Q: What does SCAN give for Pa₂N₃F (P4₂/mcm)?
A: The net magnetic moment μ is 0.00 μB per atom.

Task: estimate the r²SCAN result for BiInSn₆Te₈ (Immm).
Answer: net magnetic moment μ 0.00 μB per atom

Q: What does HSE give for Ca₂P₂Se₆ (P2₁/c)?
A: The net magnetic moment μ is 0.00 μB per atom.

Q: What does r²SCAN give for Pd3PtB2 (Pm)?
A: The net magnetic moment μ is 0.00 μB per atom.

Q: What does r²SCAN give for La₂PdGa (Amm2)?
A: The net magnetic moment μ is 0.00 μB per atom.

Task: estimate the r²SCAN result for HfTa16B4C15 (P-3m1).
Answer: net magnetic moment μ 0.00 μB per atom

Task: estimate the r²SCAN result for SrCu₂Al₂ (I4/mmm).
Answer: net magnetic moment μ 0.00 μB per atom

Task: estimate the r²SCAN result for MgHfS₂ (P6₃/mmc).
Answer: net magnetic moment μ 0.00 μB per atom

Task: estimate the r²SCAN+rVV10 result for TlVO₂F₂ (Cmcm).
Answer: net magnetic moment μ 0.00 μB per atom

Q: What does r²SCAN give for Pt2FeGa (I4/mmm)?
A: The net magnetic moment μ is 0.87 μB per atom.

Task: estimate the r²SCAN+rVV10 result for Na2ZnSiSe3S (P-4m2).
Answer: net magnetic moment μ 0.00 μB per atom

Task: estimate the r²SCAN result for Sr3Mg4Si4 (I4/mmm).
Answer: net magnetic moment μ 0.00 μB per atom

Q: What does r²SCAN+rVV10 give for Ni₈PtGa₁₈S₃₆ (C2/m)?
A: The net magnetic moment μ is 0.00 μB per atom.

Q: What does r²SCAN+rVV10 give for Ge₃I₄Br₂ (C2/m)?
A: The net magnetic moment μ is 0.00 μB per atom.

Task: estimate the vdW-DF3-opt2 result for Cs₂Cu₇Sb₂ (P321).
Answer: net magnetic moment μ 0.00 μB per atom

Task: estimate the r²SCAN+rVV10 result for Y5Ge4Se14 (C2/m).
Answer: net magnetic moment μ 0.00 μB per atom